With r2SCAN+rVV10, we obtain for a 180°-twisted heterobilayer of MgCl₂ atop HfS₂ with the stacking sequence AbC BaC (site order bottom to top, uppercase = anion, coherently strained layers) (remark: not checked against measurements) an energy difference relative to the AbC AcB stacking configuration of 6.20 meV per unit cell, an interlayer distance between facing atomic planes of 3.158 angstrom, a potential step (top vacuum minus bottom vacuum) of 70.0 mV, a rigid-layer shear mode frequency of 15.9 cm^-1, an out-of-plane rigid-layer mode frequency of 37.1 cm^-1 and an electron transfer from the bottom layer to the top layer of -1.66 ×10¹² cm⁻².
Calculations on the surface reaction CH₂CHCHCH₂* + O* ⟶ CH₂CHCHCH* + OH* on the Ir(100) slab with harmonic transition-state theory on optB88-vdW//rev-vdW-DF2 (remark: the same calculation in rev-vdW-DF2 missed its lab check on barriers) yield a lg(k_f/s⁻¹) at 200 °C, site-normalised, unit coverages of 2.7, a lg(k_f/s⁻¹) at 300 °C, site-normalised, unit coverages of 4.4, a lg(k_f/s⁻¹) at 400 °C, site-normalised, unit coverages of 5.6 and a log10 of the reverse rate coefficient in s⁻¹ per surface site at 300 °C, for unit coverages of the reacting species of 2.7.
Calculations on hydrogen incorporated at one Sc lattice site 4.8 Å beneath the ScSi(010) surface (Sc-terminated) (axes c < a < b, H sits at the side of the vacancy, whose formation is included) with rev-vdW-DF2 (remark: this method missed its lab check on pure metals) yield an E_subst(H_Sc) relative to ½ H₂(g) and Sc(s) of 3.09 eV.
With HSE06 on r2SCAN+rVV10 geometries, we obtain for 6.25 cat% Al-doped polar orthorhombic ZrO₂ (Pca21) with charge-compensating vacancies on 1.56% of the oxygen sites and dopants sequentially filling neighboring cation layers perpendicular to the c axis (zero stress, Zr₃₀Al₂O₆₃ supercell, homogeneous switching with the polar and spacer layers exchanging roles) a calculated band-gap energy (at the transition state) of 5.5 eV.